clean TiN (100) facet, WOCl4 adsorbed on a full inhibitor layer of aniline (bound by aniline → C6H6N* + ½ H2; 4.5 per nm²), 1.78 nm² cell
functional: transition-state theory on rev-vdW-DF2//r2SCAN+rVV10
remark: not checked against measurements; the adsorbed precursor is ionized, so this holds only at about one per cell; with estimated vibrations
Arrhenius desorption activation energy of the intact molecule at 400 °C: 0.64 eV
lg(k_des/s⁻¹), molecular desorption, T = 250 °C: 10.5
lg(k_des/s⁻¹), molecular desorption, T = 400 °C: 11.9
lg(k_des/s⁻¹), molecular desorption, T = 550 °C: 12.8

clean W(110), MoO2Br2 adsorbed, 1.13 nm² cell
functional: transition-state theory on optB88-vdW//r2SCAN+rVV10
remark: not checked against measurements; a lower, reacted state exists
Arrhenius desorption activation energy of the intact molecule at 250 °C: 4.85 eV
lg(k_des/s⁻¹), molecular desorption, T = 150 °C: -39.4
lg(k_des/s⁻¹), molecular desorption, T = 250 °C: -28.3
lg(k_des/s⁻¹), molecular desorption, T = 350 °C: -20.8
lg(k_des/s⁻¹), molecular desorption, T = 450 °C: -15.5